DFT results

Formula & Case & Functional & Remark & Initial-state O 1s core-level shift (CLS) from the mean O binding energy in the defect-free film [eV] & Initial-state ΔBE(O 1s) vs. the same atom without the defect [eV] \\
\hline
InGaZnO$_4$ (amorphous, quench rate = 270 K/ps) & O atom (bonded to 1 In and 3 Zn; 2.71 Å from the defect) at an O vacancy holding one H (charge -1; as H on metal; the missing O was bonded to 1 In, 1 Ga and 2 Zn; nearest metals Zn at 1.8 Å, In at 2.0 Å, Ga at 2.2 Å, Zn at 2.3 Å and In at 3.4 Å) & r2SCAN & not checked against measurements; a learned potential made the glass; it may ionize in a larger cell; metals trap two of the electrons, and in HSE06 such forms are almost never as stable as charge +1; includes a lasting rearrangement of the glass; without the cell's charged background, about 0.2 eV higher per unit of positive charge; with the core hole its sign may differ & -0.08 & -0.03 \\